Computed values

Calculations on trigonal CaBe₂P₂ (P3̄m1) with MPB, on r2SCAN with the gap of HSE06 yield a minimum pitch between two waveguides at 1550 nm of 1245 nm.
With MPB, on r2SCAN+rVV10 with the gap of HSE06, we obtain for ZnAlBS4 (I-4) a minimum pitch between two waveguides at 1550 nm of 1900 nm.
With MPB, on r2SCAN+rVV10 with the gap of HSE06, we obtain for monoclinic Tl₃BSe₂S (P2₁/m) a minimum pitch between two waveguides at 1550 nm of 1159 nm.
Calculations on orthorhombic AgHgTeF (Pmma) with MPB, on r2SCAN with the gap of HSE06 yield a minimum pitch between two waveguides at 1550 nm of 1292 nm.